r2SCAN meta-GGA gives the (100) surface plane of tetragonal In8Se (I4/mmm, #139) (11.3 Å slab) a specific surface energy of 0.32 J/m².
HSE06 hybrid DFT predicts that the (10-11) surface plane of rhombohedral Rh6Ta7 (R-3m, #166) (8.8 Å slab) (remark: doubtful: it includes the strain energy of another functional's geometry) has a specific surface energy of 2.86 J/m².
HSE06 hybrid DFT gives the (100) surface plane of tetragonal Au2PbY2 (P4_2/mnm, #136) (15.9 Å slab) (remark: doubtful: it includes the strain energy of another functional's geometry) a specific surface energy of 1.19 J/m².
DFT (PBEsol) predicts that the (001) surface of Y6Rh5Ga (Immm) (7.2 Å film) has a specific surface energy of 1.38 J/m².
SCAN predicts that the (110) surface plane of cubic CsH6KSi (F-43m, #216) (11.4 Å slab) (remark: doubtful: it includes the strain energy of another functional's geometry) has a specific surface energy of 0.18 J/m².
DFT (PBEsol) gives the (0001) surface of Te (P3121) (9.9 Å film) a specific surface energy of 0.49 J/m².
HSE06 hybrid DFT gives the (010) surface plane of monoclinic CY (C2/m, #12) (5.2 Å slab) (remark: doubtful: it includes the strain energy of another functional's geometry) a specific surface energy of 1.41 J/m².
DFT (PBEsol) gives the (010) surface of TiW2NbO8 (Imm2) (6.9 Å film) a specific surface energy of 1.11 J/m².